Computed values

A surface O atom (bonded to 3 Zr, and to Hf of the adsorbate; 0.9 Å below the adsorbate-free surface's top heavy atom) beside the adsorbed product of the step O-Hf(C5H5)(NMe2)2* + H2O → O-Hf(C5H5)(NMe2)(OH)* + HNMe2 (earlier: HfCp(NMe2)3 binds at O-H and loses NMe2 as HNMe2) on hydroxylated m-ZrO2(-111) at a bridging OH coverage of 4.5 nm⁻² (at a coverage of 0.75/nm²) was studied in r²SCAN+rVV10 (remark: the product may have lower forms), where its smallest bond length d(O–Zr) equals 2.22 Å, its longest O–Zr bond equals 2.28 Å and its distance from surface O to the bonded Hf atom of the adsorbate equals 2.17 Å.